DFT results

[DFT (r2SCAN)] amorphous In-Ga oxide (In:Ga = 1:5), O atom (bonded to 1 In and 2 Ga; 2.48 Å from the defect) at an O vacancy holding one H (charge -1; as H on metal; the missing O was bonded to 1 In and 2 Ga; nearest metals Ga at 1.4 Å, Ga at 1.6 Å, In at 2.4 Å, Ga at 2.9 Å and Ga at 3.4 Å) (remark: not checked against measurements; a learned potential made the glass; metals trap two of the electrons, and in HSE06 such forms are almost never as stable as charge +1; without the cell's charged background, about 0.2 eV higher per unit of positive charge; with the core hole its sign may differ): initial-state O 1s core-level binding energy shift relative to the O average in the defect-free film = -0.67 eV, initial-state O 1s core-level shift (CLS) from the same atom's binding energy in the pristine structure = -0.21 eV
[DFT (r2SCAN)] amorphous indium-zinc oxide (5:1 In:Zn), O atom (bonded to 3 In; 3.12 Å from the defect) at an O vacancy (charge +2; the missing O was bonded to 3 In; nearest metals In at 2.3 Å, In at 2.4 Å, In at 2.4 Å, In at 3.2 Å and In at 3.5 Å) (remark: not checked against measurements; a learned potential made the glass; without the cell's charged background, about 0.2 eV higher per unit of positive charge; with the core hole its sign may differ): initial-state O 1s core-level binding energy shift relative to the O average in the defect-free film = 0.10 eV, initial-state O 1s core-level shift (CLS) from the same atom's binding energy in the pristine structure = 0.40 eV
[DFT (r2SCAN)] amorphous In-Ga-Zn-O (In:Ga:Zn = 2:1:2), O atom (bonded to 2 In and 1 Zn; 1.98 Å from the defect) at interstitial H (charge +1; as a hydroxyl; nearest metals Zn at 2.4 Å, Zn at 2.5 Å, Zn at 2.5 Å, In at 2.6 Å and In at 3.0 Å) (remark: not checked against measurements; a learned potential made the glass; includes a lasting rearrangement of the glass; without the cell's charged background, about 0.2 eV higher per unit of positive charge; with the core hole its sign may differ): initial-state O 1s core-level binding energy shift relative to the O average in the defect-free film = -0.63 eV, initial-state O 1s core-level shift (CLS) from the same atom's binding energy in the pristine structure = 0.10 eV
[DFT (r2SCAN)] amorphous indium-zinc oxide (1:2 In:Zn), O atom (bonded to 4 Zn; 3.27 Å from the defect) at interstitial H (charge -1; as a hydroxyl; nearest metals Zn at 2.4 Å, In at 2.5 Å, Zn at 2.6 Å, In at 2.7 Å and Zn at 2.7 Å) (remark: not checked against measurements; a learned potential made the glass; it may ionize in a larger cell; metals trap two of the electrons, and in HSE06 such forms are almost never as stable as charge +1; without the cell's charged background, about 0.2 eV higher per unit of positive charge; with the core hole its sign may differ): initial-state O 1s core-level binding energy shift relative to the O average in the defect-free film = 0.26 eV, initial-state O 1s core-level shift (CLS) from the same atom's binding energy in the pristine structure = 0.08 eV
[DFT (r2SCAN)] amorphous In-Zn oxide (In:Zn = 1:5), O atom (bonded to 4 Zn; 3.33 Å from the defect) (the lower in shift of 2 such) at an O vacancy (charge 0; the missing O was bonded to 1 In and 3 Zn; nearest metals Zn at 1.7 Å, Zn at 1.7 Å, Zn at 1.7 Å, In at 2.5 Å and In at 3.4 Å) (remark: not checked against measurements; a learned potential made the glass; with the core hole its sign may differ): initial-state O 1s core-level binding energy shift relative to the O average in the defect-free film = 0.08 eV, initial-state O 1s core-level shift (CLS) from the same atom's binding energy in the pristine structure = -0.06 eV
[DFT (r2SCAN)] amorphous gallium-zinc oxide (5:1 Ga:Zn), O atom (bonded to 2 Ga and 1 Zn; 2.98 Å from the defect) at interstitial H (charge +1; as a hydroxyl; nearest metals Ga at 2.4 Å, Zn at 2.5 Å, Ga at 3.0 Å, Ga at 3.1 Å and Ga at 3.2 Å) (remark: not checked against measurements; a learned potential made the glass; without the cell's charged background, about 0.2 eV higher per unit of positive charge; with the core hole its sign may differ): initial-state O 1s core-level binding energy shift relative to the O average in the defect-free film = 0.35 eV, initial-state O 1s core-level shift (CLS) from the same atom's binding energy in the pristine structure = 0.48 eV
[DFT (r2SCAN)] amorphous gallium-zinc oxide (1:1 Ga:Zn), O atom (bonded to 3 Ga and 1 Zn; 3.44 Å from the defect) at an O vacancy (charge 0; the missing O was bonded to 1 Ga and 3 Zn; nearest metals Zn at 1.5 Å, Zn at 1.6 Å, Zn at 1.9 Å, Ga at 1.9 Å and Zn at 3.7 Å) (remark: not checked against measurements; a learned potential made the glass; with the core hole its sign may differ): initial-state O 1s core-level binding energy shift relative to the O average in the defect-free film = -0.11 eV, initial-state O 1s core-level shift (CLS) from the same atom's binding energy in the pristine structure = 0.04 eV
[DFT (r2SCAN)] amorphous In-Ga-Zn oxide (In:Ga:Zn = 1:1:2), O atom (bonded to 1 In and 3 Zn; 3.50 Å from the defect) at an O vacancy holding two H (charge 0; as two H on metals; the missing O was bonded to 2 In and 2 Zn; nearest metals Zn at 1.8 Å, In at 2.2 Å, In at 2.4 Å, Zn at 2.6 Å and Ga at 3.3 Å) (remark: not checked against measurements; a learned potential made the glass; with the core hole its sign may differ): initial-state O 1s core-level binding energy shift relative to the O average in the defect-free film = 0.60 eV, initial-state O 1s core-level shift (CLS) from the same atom's binding energy in the pristine structure = 0.07 eV
[DFT (r2SCAN)] low-density amorphous InGaZnO4 (4.75 g/cm³), O atom (bonded to 1 In and 3 Zn; 3.67 Å from the defect) at an O vacancy with one H 4.1 Å away (charge +1; as H on metal; the missing O was bonded to 2 Ga and 1 Zn; the metals nearest to the vacant site are Zn at 2.0 Å, Ga at 2.5 Å, Ga at 3.3 Å, In at 3.6 Å and In at 3.7 Å) (remark: not checked against measurements; a learned potential made the glass; includes a lasting rearrangement of the glass; without the cell's charged background, about 0.2 eV higher per unit of positive charge; with the core hole its sign may differ): initial-state O 1s core-level binding energy shift relative to the O average in the defect-free film = 0.28 eV, initial-state O 1s core-level shift (CLS) from the same atom's binding energy in the pristine structure = 0.10 eV
[DFT (r2SCAN)] amorphous indium-gallium oxide (2:1 In:Ga), O atom (bonded to 3 In; 2.72 Å from the defect) at an O vacancy with one H 4.3 Å away (charge -1; as H on metal; the missing O was bonded to 2 In and 1 Ga; the metals nearest to the vacant site are In at 1.8 Å, In at 2.0 Å, In at 2.2 Å, In at 2.3 Å and In at 3.8 Å) (remark: not checked against measurements; a learned potential made the glass; it may ionize in a larger cell; metals trap two of the electrons, and in HSE06 such forms are almost never as stable as charge +1; without the cell's charged background, about 0.2 eV higher per unit of positive charge; with the core hole its sign may differ): initial-state O 1s core-level binding energy shift relative to the O average in the defect-free film = -0.01 eV, initial-state O 1s core-level shift (CLS) from the same atom's binding energy in the pristine structure = -0.03 eV
[DFT (r2SCAN)] amorphous indium-gallium oxide (1:1 In:Ga), O atom (bonded to 3 In; 2.89 Å from the defect) at an O vacancy holding one H (charge +1; as H on metal; the missing O was bonded to 1 In and 2 Ga; nearest metals Ga at 1.9 Å, Ga at 1.9 Å, In at 2.4 Å, In at 3.4 Å and Ga at 3.5 Å) (remark: not checked against measurements; a learned potential made the glass; without the cell's charged background, about 0.2 eV higher per unit of positive charge; with the core hole its sign may differ): initial-state O 1s core-level binding energy shift relative to the O average in the defect-free film = -0.14 eV, initial-state O 1s core-level shift (CLS) from the same atom's binding energy in the pristine structure = 0.25 eV
[DFT (r2SCAN)] amorphous In-Ga-Zn-O (In:Ga:Zn = 1:3:6), O atom (bonded to 1 In and 2 Ga; to 1 In, 2 Ga and 1 Zn without the defect; 2.93 Å from the defect) at an O vacancy with one H 4.2 Å away (charge -1; as H on metal; the missing O was bonded to 1 Ga and 3 Zn; the metals nearest to the vacant site are Zn at 1.4 Å, Zn at 1.4 Å, Zn at 1.6 Å, Zn at 3.4 Å and Zn at 3.4 Å) (remark: not checked against measurements; a learned potential made the glass; metals trap two of the electrons, and in HSE06 such forms are almost never as stable as charge +1; without the cell's charged background, about 0.2 eV higher per unit of positive charge; with the core hole its sign may differ): initial-state O 1s core-level binding energy shift relative to the O average in the defect-free film = -0.29 eV, initial-state O 1s core-level shift (CLS) from the same atom's binding energy in the pristine structure = -0.22 eV
[DFT (r2SCAN)] amorphous In-Ga-Zn-O (In:Ga:Zn = 2:3:1), O atom (bonded to 1 In and 2 Ga; 3.81 Å from the defect) at an O vacancy holding one H (charge +1; as H on metal; the missing O was bonded to 1 In and 2 Ga; nearest metals Ga at 1.6 Å, In at 2.5 Å, Ga at 2.8 Å, Ga at 2.8 Å and In at 3.2 Å) (remark: not checked against measurements; a learned potential made the glass; includes a lasting rearrangement of the glass; without the cell's charged background, about 0.2 eV higher per unit of positive charge; with the core hole its sign may differ): initial-state O 1s core-level binding energy shift relative to the O average in the defect-free film = 0.33 eV, initial-state O 1s core-level shift (CLS) from the same atom's binding energy in the pristine structure = 0.02 eV
[DFT (r2SCAN)] amorphous In-Ga-Zn oxide (In:Ga:Zn = 1:3:2), O atom (bonded to 2 Ga and 1 Zn; 3.78 Å from the defect) at interstitial H (charge -1; as H on metal; nearest metals Ga at 1.6 Å, Zn at 2.3 Å, Zn at 2.4 Å, Ga at 2.7 Å and Zn at 3.1 Å) (remark: not checked against measurements; a learned potential made the glass; usually not the lowest form at this charge; without the cell's charged background, about 0.2 eV higher per unit of positive charge; with the core hole its sign may differ): initial-state O 1s core-level binding energy shift relative to the O average in the defect-free film = -0.01 eV, initial-state O 1s core-level shift (CLS) from the same atom's binding energy in the pristine structure = 0.02 eV
[DFT (r2SCAN)] amorphous form of In2O3, O atom (bonded to 3 In; to 4 In without the defect; 2.56 Å from the defect) at an O vacancy holding one H (charge +1; as H on metal; the missing O was bonded to 4 In; nearest metals In at 2.0 Å, In at 2.1 Å, In at 2.2 Å, In at 2.9 Å and In at 3.5 Å) (remark: not checked against measurements; a learned potential made the glass; without the cell's charged background, about 0.2 eV higher per unit of positive charge; with the core hole its sign may differ): initial-state O 1s core-level binding energy shift relative to the O average in the defect-free film = -0.07 eV, initial-state O 1s core-level shift (CLS) from the same atom's binding energy in the pristine structure = -0.15 eV
[DFT (r2SCAN)] amorphous indium-zinc oxide (1:3 In:Zn), O atom (bonded to 1 In and 2 Zn; to 2 In and 1 Zn without the defect; 3.67 Å from the defect) at interstitial H (charge -1; as a hydroxyl; nearest metals In at 2.5 Å, Zn at 2.5 Å, Zn at 2.6 Å, Zn at 2.6 Å and Zn at 2.7 Å) (remark: not checked against measurements; a learned potential made the glass; it may ionize in a larger cell; metals trap two of the electrons, and in HSE06 such forms are almost never as stable as charge +1; includes a lasting rearrangement of the glass; without the cell's charged background, about 0.2 eV higher per unit of positive charge; with the core hole its sign may differ): initial-state O 1s core-level binding energy shift relative to the O average in the defect-free film = -0.59 eV, initial-state O 1s core-level shift (CLS) from the same atom's binding energy in the pristine structure = -0.42 eV
[DFT (r2SCAN)] amorphous In-Ga-Zn oxide (In:Ga:Zn = 3:2:1), O atom (neighbours Ga at 1.88 Å (which has 4 O), Ga at 2.02 Å (5 O), In at 2.28 Å (6 O), In at 2.49 Å (6 O)), defect-free, quenched sample 3 (remark: not checked against measurements; a learned potential made the glass): initial-state O 1s core-level binding energy shift relative to the O average in the defect-free film = 0.13 eV
[DFT (r2SCAN)] amorphous indium-gallium oxide (1:2 In:Ga), O atom (bonded to 3 In and 1 Ga; 3.47 Å from the defect) at an O vacancy (charge 0; the missing O was bonded to 1 In and 2 Ga; nearest metals Ga at 1.2 Å, In at 2.2 Å, Ga at 2.6 Å, Ga at 2.8 Å and Ga at 3.5 Å) (remark: not checked against measurements; a learned potential made the glass; with the core hole its sign may differ): initial-state O 1s core-level binding energy shift relative to the O average in the defect-free film = -0.35 eV, initial-state O 1s core-level shift (CLS) from the same atom's binding energy in the pristine structure = -0.13 eV
[DFT (r2SCAN)] amorphous In-Ga-Zn-O (In:Ga:Zn = 1:2:1), O atom (bonded to 2 Ga and 1 Zn; to 2 Ga and 2 Zn without the defect; 2.82 Å from the defect) at an O vacancy (charge +2; the missing O was bonded to 2 Ga and 1 Zn; nearest metals Ga at 2.5 Å, Zn at 2.7 Å, Ga at 2.7 Å, Ga at 2.9 Å and Ga at 3.1 Å) (remark: not checked against measurements; a learned potential made the glass; without the cell's charged background, about 0.2 eV higher per unit of positive charge; with the core hole its sign may differ): initial-state O 1s core-level binding energy shift relative to the O average in the defect-free film = 0.54 eV, initial-state O 1s core-level shift (CLS) from the same atom's binding energy in the pristine structure = 0.21 eV
[DFT (r2SCAN)] amorphous gallium-zinc oxide (1:5 Ga:Zn), O atom (bonded to 1 Ga and 2 Zn; 3.36 Å from the defect) at an O vacancy holding one H (charge -1; as H on metal; the missing O was bonded to 4 Zn; nearest metals Zn at 1.6 Å, Zn at 1.8 Å, Zn at 1.8 Å, Zn at 2.5 Å and Zn at 3.4 Å) (remark: not checked against measurements; a learned potential made the glass; metals trap two of the electrons, and in HSE06 such forms are almost never as stable as charge +1; without the cell's charged background, about 0.2 eV higher per unit of positive charge; with the core hole its sign may differ): initial-state O 1s core-level binding energy shift relative to the O average in the defect-free film = -0.37 eV, initial-state O 1s core-level shift (CLS) from the same atom's binding energy in the pristine structure = -0.28 eV
[DFT (r2SCAN)] amorphous In-Ga-Zn-O (In:Ga:Zn = 1:4:1), O atom (bonded to 3 Ga and 1 Zn; 2.42 Å from the defect) at interstitial H (charge -1; as H on metal; nearest metals Ga at 1.6 Å, Ga at 1.6 Å, Ga at 2.5 Å, Ga at 3.1 Å and Ga at 3.3 Å) (remark: not checked against measurements; a learned potential made the glass; usually not the lowest form at this charge; includes a lasting rearrangement of the glass; without the cell's charged background, about 0.2 eV higher per unit of positive charge; with the core hole its sign may differ): initial-state O 1s core-level binding energy shift relative to the O average in the defect-free film = -0.66 eV, initial-state O 1s core-level shift (CLS) from the same atom's binding energy in the pristine structure = -0.03 eV
[DFT (r2SCAN)] amorphous gallium-zinc oxide (2:1 Ga:Zn), O atom (bonded to 3 Ga; 2.84 Å from the defect) at an O vacancy (charge 0; the missing O was bonded to 2 Ga and 1 Zn; nearest metals Ga at 1.5 Å, Ga at 1.6 Å, Zn at 3.3 Å, Ga at 3.3 Å and Ga at 3.5 Å) (remark: not checked against measurements; a learned potential made the glass; with the core hole its sign may differ): initial-state O 1s core-level binding energy shift relative to the O average in the defect-free film = 0.29 eV, initial-state O 1s core-level shift (CLS) from the same atom's binding energy in the pristine structure = -0.13 eV
[DFT (r2SCAN)] amorphous indium-zinc oxide (1:1 In:Zn), O atom (bonded to 1 In and 3 Zn; 2.73 Å from the defect) at an O vacancy (charge +2; the missing O was bonded to 2 In and 2 Zn; nearest metals Zn at 2.4 Å, In at 2.5 Å, Zn at 2.7 Å, In at 2.8 Å and Zn at 2.9 Å) (remark: not checked against measurements; a learned potential made the glass; without the cell's charged background, about 0.2 eV higher per unit of positive charge; with the core hole its sign may differ): initial-state O 1s core-level binding energy shift relative to the O average in the defect-free film = 0.38 eV, initial-state O 1s core-level shift (CLS) from the same atom's binding energy in the pristine structure = 0.04 eV
[DFT (r2SCAN)] amorphous In-Ga-Zn-O (In:Ga:Zn = 2:1:3), O atom (bonded to 1 In and 2 Zn; to 1 In and 3 Zn without the defect; 3.12 Å from the defect) at an O vacancy holding one H (charge -1; as H on metal; the missing O was bonded to 2 In and 2 Zn; nearest metals In at 1.4 Å, In at 2.3 Å, Zn at 2.4 Å, Zn at 3.1 Å and Zn at 3.1 Å) (remark: not checked against measurements; a learned potential made the glass; it may ionize in a larger cell; metals trap two of the electrons, and in HSE06 such forms are almost never as stable as charge +1; without the cell's charged background, about 0.2 eV higher per unit of positive charge; with the core hole its sign may differ): initial-state O 1s core-level binding energy shift relative to the O average in the defect-free film = -0.53 eV, initial-state O 1s core-level shift (CLS) from the same atom's binding energy in the pristine structure = -0.38 eV